r²SCAN predicts that tetragonal Ta2MoPd intermetallic (No. 123) has a volume of 16.6 Å³/atom.

MACE-MPA-0 (machine-learned potential) gives V_Hf[0] (6-fold site) in orthorhombic Hf3Co3Ga intermetallic (No. 63) (42-atom cell, from the pure elements) a defect formation energy of 3.32 eV.

r²SCAN predicts that N_O (5-fold site) in orthorhombic Na2UO4 (sodium uranium oxide) (No. 55) (3.12% N) has a net spin moment of the cell of 1.001 μB and a largest spin moment on one atom of 0.429 μB.

r²SCAN+SOC predicts that tetragonal MgNbPt2 intermetallic (No. 123) (remark: doubtful) has a mean Fermi velocity of 5.917 10⁵ m/s.

GGA-PBEsol gives a (100)-oriented orthorhombic In5PAs3Sb surface (No. 44) (8.7 Å film) a surface energy of 0.52 J/m2.

r²SCAN gives As_Se (next to 1 Hf and 2 Ti) in a sheet of Hf2Ti2VSe10 (hafnium titanium vanadium selenide) (5% As) (remark: doubtful: the cells may differ in a second way, such as a distortion that only some of them made, so their differences needn't come from the stated change) a spin polarisation near the Fermi level of 45.57 %, a net spin moment of the cell of 1.818 μB and a largest spin moment on one atom of 1.273 μB.

GGA-PBEsol predicts that orthorhombic Ca2YAu3 intermetallic (No. 65) (remark: without LO-TO splitting) has a top optical phonon of 198 cm-1.

GGA-PBEsol predicts that C_S in tetragonal Y5SnS4 (yttrium tin sulfide) (No. 87) (1 in 12) (remark: doubtful) has a substitution energy of 3.20 eV.

GGA-PBEsol gives cubic ZrOsFeSn intermetallic (No. 215) a density of states within about 0.4 eV of the Fermi level of 0.370 states/eV per atom.

r²SCAN gives the (11-20) face of rhombohedral Ir2CoPt intermetallic (No. 160) (4.0 Å film) a surface energy of 2.58 J/m2.

r²SCAN gives the (010) face of monoclinic BaCaNi intermetallic (No. 11) (8.3 Å film) a work function of 2.45 eV.

rSCAN predicts that neutral antisite vanadium on the molybdenum sublattice in cubic V2Mo intermetallic (No. 227) (24-atom cell) has a density of states within about 0.4 eV of the Fermi level of 0.676 states/eV per atom.

N12 predicts that Hg_Zn in monoclinic Sn2Zn2As3Sb (No. 5) (1 in 8) has a calculated gap between filled and empty levels of 0.082 eV.

GGA-PBEsol predicts that Mn_Ir (site 2 of 2) in hexagonal Ru3Ir2 intermetallic (No. 187) (8.33% Mn) has a density of states within about 0.4 eV of the Fermi level of 0.875 states/eV per atom.

r²SCAN gives Pt_Nb[0] in rhombohedral Nb3Mo3PtAl intermetallic (No. 146) (32-atom cell) a mean outward shift of the defect site's first shell of neighbours of -0.006 Å and a largest shift of a host atom of 0.121 Å.

r²SCAN gives La_Sr[0] in orthorhombic SrLaTi2O6 (strontium lanthanum titanium oxide) (No. 31) (40-atom cell) a density of states within about 0.4 eV of the Fermi level of 0.334 states/eV per atom.

GGA-PBEsol predicts that orthorhombic W2Ru2Cu3Ni intermetallic (No. 69) has a volume of 12.8 Å³/atom.

HISS predicts that a (001)-oriented monoclinic PdGeBi surface (No. 12) (15.0 Å film) has a density of states within about 0.2 eV of the Fermi level of 0.368 states/eV per atom.

HSE06 predicts that the (110) surface of ScHfZn2 (P4/mmm) (9.2 Å film) has a work function of 3.93 eV.

N12-SX predicts that orthorhombic AuAsTe (No. 62) has a calculated band gap of 0.00 eV.

GGA-PBEsol predicts that a (0001)-oriented D019 PtCo3 surface (4.1 Å film) has a calculated band gap of 0.00 eV.

r²SCAN+SOC gives the (11-20) face of rhombohedral RaWF6 (radium tungsten fluoride) (No. 166) (11.4 Å film) an electron affinity of 3.57 eV.

r²SCAN predicts that Br_O (2-fold site) in trigonal Ba5V5O14 (barium vanadium oxide) (No. 164) (1 in 14) has a lattice constant a of 5.815 Å, a lattice constant c of 12.62 Å, a mean distance from the doped site to its nearest neighbour of 2.387 Å and a change in volume per atom of 6.391 %.

WC predicts that Sb substituting for Bi in MgBi2O6 (P42/mnm) (1 in 8) has a substitution energy of -1.96 eV.

r²SCAN+D3(BJ)+SOC predicts that As_Se (site 5 of 8) in trigonal ordered PtSe1.6Te0.4 (No. 156) (1 in 24) has a density of states within about 0.4 eV of the Fermi level of 0.266 states/eV per atom.

r²SCAN gives rock-salt HfC (Fm-3m) a density of states within about 0.4 eV of the Fermi level of 0.114 states/eV per atom.

HSE06 gives Re_Ge (site 1 of 2) in ST12 Ge (1 in 48) (remark: doubtful) a calculated widest gap near the Fermi level of 0.456 eV and a calculated gap between filled and empty levels of 0.456 eV.

GGA-PBEsol predicts that hexagonal Ta2PdAl3 intermetallic (No. 194) has a calculated band gap of 0.00 eV.

HSE12s predicts that orthorhombic TiW5AlCu intermetallic (No. 25) has a density of states within about 0.4 eV of the Fermi level of 0.690 states/eV per atom and an energy of mixing from TiW5Al2 and TiW5Cu2 in the P-4m2 structure of 19.68 meV/atom.

r²SCAN predicts that Zr5N5O2 (C2/m) has a lattice constant a of 10.51 Å, a lattice constant b of 3.095 Å and a lattice constant c of 9.174 Å.

MGGAC predicts that Ba2MgB2S6 (C2/m) has a calculated smallest direct gap of 2.665 eV.

HSE06 predicts that W substituting for Al in B2 NiAl (Pm-3m) (1 in 16) has a substitution energy of 2.96 eV.